DFT results

Compound & Symmetry & Case & Theory & Remark & Result \\
\hline
wurtzite aluminum nitride & P6$_3$mc & germanium substitutional on aluminum complexed with a hafnium substitutional on aluminum, charge state -2 & DFT-r2SCAN & such values missed their lab check & initial-state N 1s binding-energy shift from the perfect crystal (one atom 2.1 Å from the defect's centre) -2.32 eV; initial-state N 1s binding-energy shift from the perfect crystal (one atom 2.2 Å from the defect's centre) -0.88 eV; initial-state N 1s binding-energy shift from the perfect crystal (mean over 2 atoms 2.7 Å from the defect's centre) -1.08 eV; initial-state N 1s binding-energy shift from the perfect crystal (one atom 3.0 Å from the defect's centre) -0.88 eV; initial-state N 1s binding-energy shift from the perfect crystal (one atom 3.1 Å from the defect's centre) -0.99 eV; initial-state N 1s binding-energy shift from the perfect crystal (one atom 3.4 Å from the defect's centre) -1.36 eV \\
wurtzite gallium(III) nitride & P6$_3$mc & lithium substitutional on gallium complexed with a hydrogen interstitial defect, charge state -1 & DFT-r2SCAN & such values missed their lab check & initial-state N 1s binding-energy shift from the perfect crystal (one atom 1.9 Å from the defect's centre) 0.05 eV; initial-state N 1s binding-energy shift from the perfect crystal (mean over 3 atoms 2.1 Å from the defect's centre) -1.40 eV; initial-state N 1s binding-energy shift from the perfect crystal (one atom 3.4 Å from the defect's centre) -0.37 eV \\